Formula & Case & Functional & Remark & Lowest segregation energy E$_{seg}$,min with respect to the most stable solute site in bulk Mo (negative if bound) [eV] \\
\hline
bcc Mo Σ3(110) twist GB with W solute & 1.19 solute atoms per nm² & RPBE & the same calculation in r2SCAN missed its lab check; the solute's site lies off the boundary plane & 0.01 \\